Q: What does B2GP-PLYP-D3(BJ)//ωB97X-D3(BJ) give for the gas-phase dissociative electron attachment e⁻ + CH3CHF2 → CH3CF2 + H⁻ (parent molecule: 1,1-difluoroethane) (remark: not checked against measurements)?
A: The thermochemical onset at 0 K is 3.67 eV.